First-principles data

[HSE06] θ-Al2O3 (space group C2/m), vacancy of O, charge +1, spin 1/2, on the O site with 3 Al at a mean 1.83 Å, about Cs symmetry, nucleus: O with 3 Al at 1.74 to 1.89 Å, 1.74 Å from the atom with the most spin, mean of 2 alike (remark: this charge is never the stable one): ¹⁷O A-tensor eigenvalue of smallest magnitude = -22.2 MHz, principal component of A(¹⁷O) with the second-largest magnitude = -22.7 MHz, ¹⁷O HFC principal value Aii (greatest in magnitude) = -40.6 MHz, core-polarization contribution to the ¹⁷O isotropic hyperfine coupling constant = 4.31 MHz
[HSE06 on r2SCAN+rVV10 geometries] bulk Al0.86Sc0.14N in the wurtzite structure, ordered alloy with zigzag chains of the rarer cation, stress-free (remark: not checked against measurements): calculated bandgap energy = 4.85 eV
[rev-vdW-DF2] adlayer of Me-amd on Si-terminated IrSi(011) (axes b < a < c), 1.57 nm² cell, Me-amd: N,N'-dimethylacetamidinate: surface work function at 2.5 adsorbates/nm² = 2.23 eV, mean net charge per adsorbate from Bader analysis, coverage 2.5 per nm² = -0.92 e, surface work function at 3.2 adsorbates/nm² = 2.15 eV, mean net charge per adsorbate from Bader analysis, coverage 3.2 per nm² = -0.83 e, surface work function at 3.8 adsorbates/nm² = 2.24 eV, mean net charge per adsorbate from Bader analysis, coverage 3.8 per nm² = -0.77 e
[HSE06] missing oxygen atom in the amorphous InGaZnO4 network, O site with 1 In + 3 Zn neighbours, averaged over 5 sites (remark: a learned potential made the glass; probably too shallow; leaves out levels buried in the valence band; some of its traps are shallow in r2SCAN, and may ionise in a larger cell): occupied Kohn–Sham defect level relative to the CBM, q = 0 = -1.05 eV